Pb₅Sn₃Ca₄Eu₂ (C2) | PBEsol | heat of formation: -0.49 eV atom⁻¹